According to r²SCAN, Ba2Rh3Bi (R-3m) has a formation enthalpy of -0.36 eV per atom.

At the r2SCAN+rVV10 with independent particles and HSE06's gap, at 589 nm level, ZnK₂GeS₄ (P4₂/nnm, #134) shows a double refraction at 589 nm (if that is longer than the direct-gap wavelength) of 0.004 and a sub-direct-gap refractive index n(589 nm) of 2.24.

At the r2SCAN+U level, CoLi₂O₂F (R3m, #160) (no spin) shows a formation enthalpy of -2.16 eV per atom.

According to PBE, NaAuZn (P4/nmm) has a net magnetization of 0.00 μ_B/atom.